Simulation summary

We ran DFT-r2SCAN on Al on Si's site next to a vacancy of C in 4H-SiC (space group P63mc) (on the hexagonal site of C and the quasi-cubic site of Si, net spin 0 μB at charge +1 and 1 μB at charge 0, in a metastable form at charge +1) and found that its mass-weighted displacement ΔQ between charge states +1 and 0 is 1.28 amu^½ Å and its maximum displacement of any atom between the q = +1 and q = 0 geometries is 0.12 Å.
We ran ωB97M-V/SMD//B3LYP-D4 on the transition state in the aqueous cleavage of the Ge-Si bond of Ge(SiH3)(OH)2-SiH3 (a cluster model of SiGe) by HF (no further explicit waters, etchant at 1 mol/L, direct path with no adduct; at this point: Ge-F forms, Ge-Si breaks and H transfer) and found that its WBI(Ge–Si_leaving) is 0.36, its intrinsic atomic orbital (IAO) charge on the Ge center is 1.13 e, its partial charge on the leaving silicon from intrinsic atomic orbital analysis is 0.51 e and its Wiberg index for the partially formed Ge-F bond is 0.14.
We ran r2SCAN+rVV10 on a ferroelectric Pca2_1 Hf0.5Zr0.5O2(001) film sandwiched between Mo(110) electrodes under short-circuit conditions (thickness 8 cation planes, ordered alloy, bcc Mo electrodes strained onto the film, abrupt single-domain, P with respect to cubic fluorite, top interface with its first electrode layer replaced by Nb, P directed toward the top) (remark: not checked against measurements) and found that its electric field across the film thickness (negative when opposing the polarisation) is -2.1 MV/cm.
We ran DFT-PBEsol on a Zn monomer on Pd(100) and found that its place-exchange energy with a surface atom is 0.299 eV.